Calculated properties

ScTi2Ru3 in P4/mmm, neutral Ti-on-Ru antisite (next to 6 Ru, 4 Sc and 4 Ti), 54-atom cell; r2SCAN; average outward breathing displacement of the defect's nearest neighbours 0.027 angstrom; maximum atomic displacement in the host lattice 0.098 angstrom
ordered InP0.75Sb0.25 in R3m, neutral point defect V_{Sb}, 32-atom cell; r2SCAN; average outward breathing displacement of the defect's nearest neighbours -0.233 angstrom; maximum atomic displacement in the host lattice 0.477 angstrom
Hf3Zr7Ga3Sb3 in P-62m, neutral Zr-on-Hf antisite, 32-atom cell; r2SCAN; average outward breathing displacement of the defect's nearest neighbours 0.009 angstrom; maximum atomic displacement in the host lattice 0.013 angstrom
Sr2CoReO6 in P21/c, neutral point defect Co_{Sr}, 40-atom cell; r2SCAN (remark: not the ground state; doubtful); average outward breathing displacement of the defect's nearest neighbours -0.029 angstrom; maximum atomic displacement in the host lattice 0.457 angstrom
ordered YGa0.75Al0.25 in Pmm2, neutral point defect Al_{Y} (next to 2 Al and 5 Ga), 32-atom cell; r2SCAN; average outward breathing displacement of the defect's nearest neighbours 0.018 angstrom; maximum atomic displacement in the host lattice 0.133 angstrom
Ca2Ir3AuGe4 in P-4m2, neutral point defect V_{Ge} (site 2 of 3), 40-atom cell; r2SCAN; average outward breathing displacement of the defect's nearest neighbours 0.010 angstrom; maximum atomic displacement in the host lattice 0.088 angstrom
Ca3Mg4 in P63/m, neutral point defect V_{Ca}, 28-atom cell; r2SCAN; average outward breathing displacement of the defect's nearest neighbours -0.102 angstrom; maximum atomic displacement in the host lattice 0.680 angstrom
Sc3Pd2In4 in P-6, neutral point defect Sc_{In} (9-fold site), 27-atom cell; r2SCAN; average outward breathing displacement of the defect's nearest neighbours 0.020 angstrom; maximum atomic displacement in the host lattice 0.273 angstrom
Cd3S2Te in P3m1, neutral point defect V_{S} (site 1 of 2), 24-atom cell; r2SCAN; average outward breathing displacement of the defect's nearest neighbours -0.200 angstrom; maximum atomic displacement in the host lattice 0.822 angstrom
Ca3InO in Pm-3m, neutral point defect V_{O}, 35-atom cell; r2SCAN; average outward breathing displacement of the defect's nearest neighbours 0.131 angstrom; maximum atomic displacement in the host lattice 0.131 angstrom
Ag2Cu3Al2 in R3m, neutral point defect V_{Cu} (next to 3 Al and 9 Cu), 28-atom cell; r2SCAN; average outward breathing displacement of the defect's nearest neighbours -0.025 angstrom; maximum atomic displacement in the host lattice 0.074 angstrom
SrMg3Ag2 in P6/mmm, neutral point defect V_{Sr}, 36-atom cell; r2SCAN; average outward breathing displacement of the defect's nearest neighbours 0.008 angstrom; maximum atomic displacement in the host lattice 0.077 angstrom
YScPd in P31m, neutral point defect V_{Pd} (9-fold site), 27-atom cell; r2SCAN; average outward breathing displacement of the defect's nearest neighbours 0.019 angstrom; maximum atomic displacement in the host lattice 0.227 angstrom
ordered Sn0.4375Ge0.125Si0.4375 in P2, neutral point defect V_{Sn} (site 1 of 5), 32-atom cell; r2SCAN (remark: doubtful: a label or description may not fit the structure that was computed); average outward breathing displacement of the defect's nearest neighbours -0.638 angstrom
Ga3Al3P5As in P2, neutral point defect V_{P} (site 2 of 3), 24-atom cell; r2SCAN; average outward breathing displacement of the defect's nearest neighbours -0.151 angstrom; maximum atomic displacement in the host lattice 0.270 angstrom
SrTcO3 in Imma, neutral point defect V_{Sr}, 30-atom cell; r2SCAN; average outward breathing displacement of the defect's nearest neighbours 0.035 angstrom; maximum atomic displacement in the host lattice 0.158 angstrom